interstitial O near the interface of amorphous Al2O3 on amorphous SiO2, 2.6 Å into the amorphous Al2O3 from interface 1, bonded to 1 Al + 1 Si at charge +1, bonded to 1 Al + 1 Si at charge -2
functional: HSE06
remark: one site in one model; includes a wider rearrangement of the stack; the defect moves or rebonds away from this site; not converged with the cell's size; an unsure charge correction; its depth differs with its charge; this method missed its lab check; includes rebonding
Franck–Condon (vertical) transition level from charge -1 to -2, above Ev of a-Al2O3: 3.31 eV
ionic relaxation energy in charge state -2 after a vertical transition from charge state -1: 2.11 eV
Franck–Condon (vertical) transition level from charge -2 to -1, above Ev of a-Al2O3: 0.00 eV
ionic relaxation energy in charge state -1 after a vertical transition from charge state -2: 1.19 eV
mass-weighted structural difference between the equilibrium geometries in charge states -1 and -2: 30.6 amu^½ Å